Q: What does PBEsol give for the (10-10) surface of hexagonal diamond Sn (space group P63/mmc) (11.9 Å film, hydrogen-capped)?
A: The surface energy referenced to the bulk and molecular H2 is 0.411 J/m^2.

Task: estimate the LAK result for the (0 0 1) Si surface (15.0 Å thick hydrogen-passivated film) (remark: doubtful: it includes the strain energy of another functional's geometry).
Answer: surface energy referenced to the bulk and molecular H2 0.364 J/m^2

Q: What does LDA give for the (11-20) surface of SiGe (space group R-3m) (3.9 Å film, hydrogen-capped) (remark: doubtful: it includes the strain energy of another functional's geometry)?
A: The surface energy referenced to the bulk and molecular H2 is 0.181 J/m^2.

Q: What does LDA give for the (11-20) surface of R8 Ge (space group R-3) (12.5 Å film, hydrogen-capped) (remark: doubtful: it includes the strain energy of another functional's geometry)?
A: The surface energy referenced to the bulk and molecular H2 is 0.328 J/m^2.

Task: estimate the PBE result for the (0001) SiSn surface (space group No. 187) (21.1 Å thick hydrogen-passivated film).
Answer: surface energy referenced to the bulk and molecular H2 0.420 J/m^2

Q: What does WC give for the (11-20) 2H-CSi surface (9.3 Å thick hydrogen-passivated film) (remark: doubtful: it includes the strain energy of another functional's geometry)?
A: The surface energy referenced to the bulk and molecular H2 is -0.041 J/m^2.

Q: What does PBE+D3 give for the (0 0 1) GeSiSn2 surface (space group No. 12) (7.5 Å thick hydrogen-passivated film) (remark: doubtful: it includes the strain energy of another functional's geometry)?
A: The surface energy referenced to the bulk and molecular H2 is 0.799 J/m^2.

Q: What does RPBE give for the (1 0 0) GeSi3Sn2 surface (space group No. 44) (8.3 Å thick hydrogen-passivated film) (remark: doubtful: it includes the strain energy of another functional's geometry)?
A: The surface energy referenced to the bulk and molecular H2 is 0.208 J/m^2.